1. Zn (zinc) in Fm-3m: r2SCAN density ρ 7.57 g cm⁻³, decomposition energy (negative if stable) 31 meV/atom, cohesion energy 1.43 eV/atom, N(E$_{F}$) 0.29 per eV per atom; vs observed: Zn (P63/mmc): cohesive energy = 131 kJ/mol (heat of atomization); Zn (hexagonal close-packed, P63/mmc): density = 7.14 g/cm³